First-principles data

## HfO₈Si₃ in #5
DFT-PBEsol results
mean distance from the Hf site to its 4 nearest neighbours: 1.927 Å

## AlBN2 in Pmma, at 4.5 GPa
rev-vdW-DF2 results
electron effective mass: 0.51 electron masses

## potassium vanadium oxide KV₃O₈ in #11
DFT (r2SCAN) results
largest spin moment on one atom: 0.000 μB

## Ta3NbO8 in P2/m
DFT-PBE results
density of states within about 0.4 eV of the Fermi level: 0.420 states/eV per atom

## CoCu₃Al₃ intermetallic in #160
DFT-PBEsol results
magnetic moment: 0.08 μB per atom

## ZrMnSn₂ intermetallic in #25, in the ferromagnetic phase
DFT (r2SCAN) results
magnetic moment: 0.81 μB per atom

## ordered Mg₀.₅Zn₀.₅Se in #156
DFT (r2SCAN) results
remark: doubtful: it includes the strain energy of another functional's geometry
formation energy: -1.14 eV per atom

## Co₃GePtSi₃ in #146
DFT-PBE results
lattice constant a: 6.462 Å
lattice constant c: 8.094 Å
density: 8.998 g/cm³
mean distance to the nearest neighbour: 2.382 Å
shortest distance from Si to its first shell of neighbours: 2.366 Å
longest distance from Si to its first shell of neighbours: 3.016 Å

## Sr₄Bi₃ intermetallic in #220, under uniaxial strain of -1.2% in the [111] direction
DFT-PBEsol results
energy relative to the unstrained cell: 0.512 meV/atom
uniaxial stress, positive in tension: -0.361 GPa

## iron nickel aluminum antimonide Fe₃Ni₃AlSb in #38
DFT-PBEsol results
volume: 12.0 Å³ per atom

## LiBa2LaTi4O12 in I4/mmm
DFT (LDA) results
density: 5.705 g/cm³
mean distance to the nearest neighbour: 2.086 Å
lattice constant a: 5.494 Å
lattice constant c: 15.51 Å
mean distance from the Ba site to its 12 nearest neighbours: 2.785 Å

## ordered Mg₀.₂₅Cd₀.₅Hg₀.₂₅Te in #6, [010], [100] shear strain component = +2.25%
DFT-PBEsol results
calculated smallest direct gap: 0.746 eV

## CuGaW2O8 in P2, -4.5% biaxial strain in the (001) plane
MACE-MPA-0 (machine-learned potential) results
energy relative to the unstrained cell: 32.84 meV/atom
mean in-plane stress, positive in tension: -10.87 GPa

## Cs2AgBiBr6 in P4/mmm, +4.5% uniaxial strain along [100], other dimensions held
HSE03 results
calculated band gap: 0.00 eV
measured: unstrained Cs2AgBiBr6 (double perovskite, Fm-3m): band gap = 1.95 eV

## beta-SnF2 in P212121
HSE06@PBE results
calculated smallest direct gap: 4.872 eV

## rubidium lithium chromium fluoride Rb₂LiCr₃F₁₂ in #166
DFT (r2SCAN) results
largest spin moment on one atom: 2.860 μB

## FeCo₂Pd intermetallic in #99
PW91 results
calculated band gap: 0.00 eV

## Pb2HfTiO6 in Pmm2, +1.6% biaxial strain in the (001) plane, other dimensions held
DFT-PBE results
lowest optical phonon at the zone centre (negative if imaginary): -107.4 cm⁻¹
mean electronic relative permittivity: 6.200
long-wavelength refractive index (mean over directions): 2.490

## silver cobalt antimonide Ag₂CoSb in #225
PET-OMat-S (machine-learned potential) results
remark: not the ground state
lowest optical phonon at the zone centre (negative if imaginary): 45.72 cm⁻¹

## titanium oxide TiO₂ in #154, ε_biax = +2.4% in the (112̄0) plane, all other strains zero
Buckingham (force field) results
energy relative to the unstrained cell: 12.34 meV/atom
mean in-plane stress, positive in tension: 3.715 GPa

## Ti4CN2 in I4/mmm
PET-MAD-S 1.6 (machine-learned potential) results
formation energy: -1.56 eV per atom

## cubic CsPbF3 in Pm-3m, +2% biaxial strain in the (001) plane
MACE-MPA-0 (machine-learned potential) results
remark: without LO-TO splitting
highest zone-center phonon: 149 cm⁻¹

## strontium scandium vanadium oxide Sr₂ScVO₆ in #123
WC results
remark: doubtful: it includes the strain energy of another functional's geometry
formation energy: -3.22 eV per atom

## copper tin antimonide CuSn₂Sb₂ in #164, 2 GPa
DFT-PBEsol results
density of states within about 0.2 eV of the Fermi level: 0.495 states/eV per atom